Simulation summary

| Formula | Symmetry | Case | Method | Remark | Isotropic ¹¹B hyperfine coupling a [MHz] | Axial ¹¹B hyperfine coupling b (A∥ = a + 2b) [MHz] |
|---|---|---|---|---|---|---|
| h-boron nitride | #194 | complex of N-site C and B-site C (C_N–C_B), at the measured lattice, charge -1, spin 1/2, about C2v symmetry, nucleus: B with 3 N at 1.44 to 1.46 Å, 4.35 Å from the atom with the most spin | HSE06 hybrid DFT | in a test radical the isotropic part was over 25% off the all-electron value | 1.78 | 1.05 |